Computed values

Sr-doped antipolar orthorhombic Pbca Hf₀.₅Zr₀.₅O₂ with 6.25% Sr on the cation sites and 3.12% charge-compensating O vacancies on the O sites, clamped to the polar phase's (111) plane at -2% biaxial strain, in its own lowest orientation, one quasi-random Hf15Zr15Sr2O62 cell; HSE06 on r2SCAN+rVV10 geometries (remark: not checked against measurements); theoretical VBM–CBM gap (counting any defect levels) 5.62 eV
antiparallel bilayer of boron phosphide in Ab Ba stacking, sites lettered from the bottom, anions in capitals; HSE06 on r2SCAN+rVV10 geometries (remark: not checked against measurements); theoretical VBM–CBM gap 1.32 eV
AlN:Ca,Si (16.7 and 16.7 cat%, respectively), layered hexagonal structure with the layers fixed flat, clamped to the wurtzite phase's (0001) plane at +2% biaxial strain, one quasi-random Al32Ca8Si8N48 cell; LDA (remark: the same calculation in HSE06 missed its lab check); theoretical VBM–CBM gap (counting any defect levels) 2.59 eV
La,Gd-codoped polar orthorhombic (Pca2_1) Hf₀.₅Zr₀.₅O₂ with La on 3.12% and Gd on 3.12% of the cation sites and compensating vacancies on 1.56% of the O sites, stress-free, one quasi-random Hf15Zr15LaGdO63 cell, uniform polarization reversal with the polar and spacer layers swapping roles; HSE06 on r2SCAN+rVV10 geometries (remark: 4f levels left out); theoretical VBM–CBM gap (at the transition state) 5.23 eV
parallel bilayer of CdI2-type ZnCl2 on GaS in AbbA CaB stacking, sites lettered from the bottom, anions in capitals, strained to a common lattice; HSE06 on r2SCAN+rVV10 geometries (remark: not checked against measurements); theoretical VBM–CBM gap 3.26 eV
wurtzite GaN co-doped with Li (2.08% of cation sites) and Si (4.17% of cation sites), stress-free, one quasi-random Ga45Si2LiN48 cell, uniform polarization reversal through the layered hexagonal structure; HSE06 on r2SCAN+rVV10 geometries; theoretical VBM–CBM gap (at the transition state) 2.71 eV
vacancy-compensated Al-doped Pca2₁ Hf₀.₂₅Zr₀.₇₅O₂, Al on 12.5% of cation sites and vacancies on 3.12% of O sites, stress-free, one quasi-random Zr21Hf7Al4O62 cell; HSE06 on r2SCAN+rVV10 geometries (remark: not checked against measurements; a more distorted form of the stress-free polar phase is lower); theoretical VBM–CBM gap (counting any defect levels) 5.27 eV
vacancy-compensated La-doped Pca2₁ ZrO₂, La on 6.25% of cation sites and vacancies on 1.56% of O sites, (111) film at -3% biaxial strain, one quasi-random Zr30La2O63 cell, uniform polarization reversal with oxygen crossing the cation planes, through Pbcm; HSE06 on r2SCAN+rVV10 geometries; theoretical VBM–CBM gap (at the transition state) 4.67 eV
rutile-type TiO₂ with 1 La on the Ti sublattice and 1 Cl on the O sublattice per 16-formula-unit cell, lowest arrangement found, stress-free, space group Cm; HSE06 on r2SCAN+rVV10 geometries (remark: not checked against measurements; the rutile cell can't hold a distortion that may lower it; its symmetry isn't settled); theoretical VBM–CBM gap 3.70 eV
GaN:Ca,Si (16.7 and 16.7 cat%, respectively), layered hexagonal structure with the layers fixed flat, clamped to the wurtzite phase's (0001) plane at 0% biaxial strain, one quasi-random Ga32Ca8Si8N48 cell; HSE06 on r2SCAN+rVV10 geometries (remark: this method missed its lab check); theoretical VBM–CBM gap (counting any defect levels) 2.25 eV
tetragonal (P42/nmc) Hf0.5Zr0.5O2 with Si on 6.25% of the cation sites and Ce on 6.25% of the cation sites, stress-free, one quasi-random Hf14Zr14Si2Ce2O64 cell; HSE06 on r2SCAN+rVV10 geometries (remark: not checked against measurements; the tetragonal cell is distorted, and is tetragonal only on average); theoretical VBM–CBM gap (counting any defect levels) 3.99 eV
polar o-ZrO₂ with 6.25% of the cations replaced by Sn, (001) film at +2% biaxial strain, one quasi-random Zr30Sn2O64 cell, lowest unconstrained path found for polarization reversal in 32 formula units; HSE06 on r2SCAN+rVV10 geometries; theoretical VBM–CBM gap (at the transition state) 5.43 eV